DFT results

We ran r2SCAN+rVV10 on the 119Sn Mössbauer resonance in BaCa2SnI8 (#10) and found that its Sn isomer shift relative to CaSnO3 or SnO2 is 4.06 mm/s, its QS(Sn) is -0.29 mm/s, its tin electric field gradient (Vzz) is 3.42 ×10²¹ V/m² and its EFG asymmetry (Sn) is 0.40.
We ran r2SCAN+rVV10 on Na3I2Br (#71) and found that its electron DOS mass mde is 0.30 m₀, its conduction band effective density of states Nc at 300 K is 4.1e+18 per cm³, its energy offset of the second conduction band from the first is 1.76 eV, its hole effective mass is 1.3 m₀, its m*_DOS,h is 3.1 m₀ and its Nv at 300 K is 1.4e+20 per cm³.
When ZnPtRh2O6 (Cmmm) is calculated with DFT-r2SCAN, the worst-axis resistivity scaling figure of merit ρ0 × λ is 47.9 ×10⁻¹⁶ Ω m² and the transport spin polarisation is -9 %.
When Co2Pd8Pt (C2/m) is calculated with DFT-r2SCAN, the modulus of the Co atomic spin moment with SO coupling is 2.33 μ_B, the modulus of the Pd atomic spin moment with SO coupling is 0.29 μ_B, the modulus of the Pt atomic spin moment with SO coupling is 0.26 μ_B and the net spin moment with SOC is 6.98 μB per formula unit.
We ran DFT-r2SCAN on La3CoSi2 (#62) and found that its shortest Co–Si distance is 2.51 Å, its shortest La–Co distance is 2.89 Å and its shortest La–Si distance is 3.00 Å.
We ran DFT-r2SCAN on NiAs-type FeN (#194) and found that its plasma frequency ωp is 2.53 eV, its Fermi velocity vF (rms) is 2.83 ×10⁵ m/s, its bulk resistivity × electron mean free path is 23.8 ×10⁻¹⁶ Ω m², its ħω_p,min is 2.42 eV, its largest principal plasma frequency is 2.75 eV and its ρλ along the most favorable axis is 21.9 ×10⁻¹⁶ Ω m².
When K3ScIn2O6 (C2/m) is calculated with r2SCAN shifted to the HSE06 gap, the long-wavelength index of refraction is 1.86, the optical dielectric constant is 3.47, the real refractive index (589 nm) is 1.90, the optical anisotropy Δn in the long-wavelength limit is 0.083, the Δn at 589 nm is 0.092 and the νd is 34.
We ran r2SCAN+rVV10 on C20H8CoN6S8 (#2) and found that its effective hole mass along a direction 4 degrees from the crystallographic b axis is 4.8 m₀ and its mh at 12° to the (001) plane normal is 20 m₀.
We ran DFT-HSE06 on Sr3CeFe2O9 (#164) and found that its calculated band gap in one spin channel is 2.88 eV.
We ran r2SCAN+U on KFeP2O7 (#14) and found that its O 2p electron count per atom (filled states) is 5.1 and its barycentre of the filled part of the O 2p band referenced to the valence band edge Ev is -2.87 eV.
We ran DFT-r2SCAN on Sc8Ru2Pt (#44) and found that its calculated band gap with SOC is 0.00 eV.
We ran DFT-r2SCAN on Cu2AlS3 (#9) and found that its stiffness coefficient c11 is 136 GPa, its stiffness coefficient c12 is 64.7 GPa, its stiffness coefficient c13 is 57.6 GPa, its stiffness coefficient c22 is 137 GPa, its stiffness coefficient c23 is 57.6 GPa and its stiffness coefficient c33 is 146 GPa.
When Sr2PdZn4Ga3 (#115) is calculated with DFT-r2SCAN, the ε1 at 633 nm is -5.8 and the ε″(633 nm) is 16.
We ran DFT-r2SCAN on Ho6Ni2Sn (#71) and found that its average Bader charge of Ho is 0.99 e, its average Bader charge of Ni is -1.89 e and its average Bader charge of Sn is -2.13 e.
We ran DFT-r2SCAN on YSc2MgPt2 (#164) and found that its calculated band gap with SOC is 0.00 eV.
When Zr2Ta3Ge4 (P21/c) is calculated with DFT-r2SCAN, the plasma frequency ωp is 3.36 eV, the Fermi velocity vF (rms) is 4.78 ×10⁵ m/s, the bulk resistivity × electron mean free path is 22.2 ×10⁻¹⁶ Ω m², the ħω_p,min is 3.10 eV, the largest principal plasma frequency is 3.59 eV and the ρλ along the most favorable axis is 19.9 ×10⁻¹⁶ Ω m².